strained cells' stresses (r2SCAN) predicts that platinum iodide (PtI<sub>2</sub>) (space group Pnnm) (temperature: 900, bands: hse06, carriers: electrons, doping: 19) has a longitudinal modulus used as AMSET input of 18 GPa.
strained cells' stresses (r2SCAN+rVV10) predicts that alpha-GeTe (space group R3m) has a longitudinal modulus used as AMSET input of 75 GPa.
strained cells' stresses (r2SCAN+rVV10) gives Se2S (space group P2/c) (temperature: 600, bands: hse06, carriers: holes, doping: 19) a longitudinal modulus used as AMSET input of 29 GPa.
strained cells' stresses (r2SCAN+rVV10) predicts that cadmium zinc antimonide (CdZnSb<sub>2</sub>) (space group Pca2<sub>1</sub>) (temperature: 600, bands: hse06, carriers: holes, doping: 19) has a longitudinal modulus used as AMSET input of 84 GPa.
strained cells' stresses (r2SCAN+rVV10) gives Tl3GeTe3 (space group R-3) (temperature: 600, bands: hse06, carriers: holes, doping: 19) a longitudinal modulus used as AMSET input of 25 GPa.
strained cells' stresses (r2SCAN) gives RbSnGe2As3 (space group Pnma) (temperature: 300, bands: hse06, carriers: holes, doping: 19) a longitudinal modulus used as AMSET input of 34 GPa.
strained cells' stresses (r2SCAN+rVV10) predicts that copper magnesium indium telluride (CuMgInTe<sub>3</sub>) (space group Cm) has a longitudinal modulus used as AMSET input of 70 GPa.
strained cells' stresses (r2SCAN+rVV10) predicts that cesium gallium telluride (CsGa<sub>5</sub>Te<sub>8</sub>) (space group I-4m2) (temperature: 600, bands: hse06, carriers: holes, doping: 19) has a longitudinal modulus used as AMSET input of 46 GPa.